Ca3Ga2Ge3 [Cmcm] by DFT-r2SCAN => lightness (L*) 73, CIELAB red-green coordinate a* -1, CIE 1976 b* coordinate -1, C* 2
ScZr3Al2 [Pnma] by DFT-r2SCAN => lightness (L*) 80, CIELAB red-green coordinate a* -1, CIE 1976 b* coordinate 3, C* 3
La4AuO7 [C2/m] by DFT-r2SCAN => lightness (L*) 43, CIELAB red-green coordinate a* -3, CIE 1976 b* coordinate -5, C* 5
silver fluoride [Pmmn] by DFT-r2SCAN => lightness (L*) 46, CIELAB red-green coordinate a* 1, CIE 1976 b* coordinate 2, C* 2
Au3Ga [Cmcm] by DFT-r2SCAN => lightness (L*) 88, CIELAB red-green coordinate a* -1, CIE 1976 b* coordinate 2, C* 2
Mn2CoZn [P4mm] by DFT-r2SCAN => lightness (L*) 78, CIELAB red-green coordinate a* 3, CIE 1976 b* coordinate 4, C* 5
NbPdB [Cmcm] by DFT-r2SCAN => lightness (L*) 80, CIELAB red-green coordinate a* -1, CIE 1976 b* coordinate 3, C* 3
Li8SrCd4 [I4/mmm] by DFT-r2SCAN => lightness (L*) 91, CIELAB red-green coordinate a* -1, CIE 1976 b* coordinate 6, C* 6
La5Cu2Ag5 [C2/m] by DFT-r2SCAN => lightness (L*) 80, CIELAB red-green coordinate a* 4, CIE 1976 b* coordinate 13, C* 14
TiWB3 [Cmcm] by DFT-r2SCAN => lightness (L*) 79, CIELAB red-green coordinate a* -1, CIE 1976 b* coordinate 3, C* 3
Sc4RhCu3 [Pmmm] by DFT-r2SCAN => lightness (L*) 70, CIELAB red-green coordinate a* 6, CIE 1976 b* coordinate 11, C* 12
TaRhPt2 [Amm2] by DFT-r2SCAN => lightness (L*) 80, CIELAB red-green coordinate a* 0.00, CIE 1976 b* coordinate 0.00, C* 1
Y3GaO [Pm-3m] by DFT-r2SCAN => lightness (L*) 82, CIELAB red-green coordinate a* 6, CIE 1976 b* coordinate 4, C* 7
NbWB [Cmcm] by DFT-r2SCAN => lightness (L*) 78, CIELAB red-green coordinate a* -1, CIE 1976 b* coordinate 5, C* 5
SrIn2Ga2 [I4/mmm] by DFT-r2SCAN => lightness (L*) 79, CIELAB red-green coordinate a* 4, CIE 1976 b* coordinate -5, C* 7
La2TiIr4Ga3 [P-4m2] by DFT-r2SCAN => lightness (L*) 76, CIELAB red-green coordinate a* -1, CIE 1976 b* coordinate -2, C* 2
Ba2Au7Al12 [P-6] by DFT-r2SCAN => lightness (L*) 82, CIELAB red-green coordinate a* 1, CIE 1976 b* coordinate 0.00, C* 1
Ti2RhGe2 [P4/mbm] by DFT-r2SCAN => lightness (L*) 75, CIELAB red-green coordinate a* 2, CIE 1976 b* coordinate -1, C* 2
MnNi2ZnN [P4/mmm] by DFT-r2SCAN => lightness (L*) 71, CIELAB red-green coordinate a* 3, CIE 1976 b* coordinate 3, C* 4
nickel carbide [P6_322] by DFT-r2SCAN => lightness (L*) 72, CIELAB red-green coordinate a* 1, CIE 1976 b* coordinate 0.00, C* 1
LaRh4In6 [I-42m] by DFT-r2SCAN => lightness (L*) 77, CIELAB red-green coordinate a* 2, CIE 1976 b* coordinate 6, C* 6
TaVCr4 [F-43m] by DFT-r2SCAN => lightness (L*) 86, CIELAB red-green coordinate a* -3, CIE 1976 b* coordinate 5, C* 5
BaMgIn2Ga2 [P-3m1] by DFT-r2SCAN => lightness (L*) 85, CIELAB red-green coordinate a* -1, CIE 1976 b* coordinate 1, C* 2
Y5Pd2Bi [I4/mcm] by DFT-r2SCAN => lightness (L*) 72, CIELAB red-green coordinate a* 6, CIE 1976 b* coordinate 12, C* 13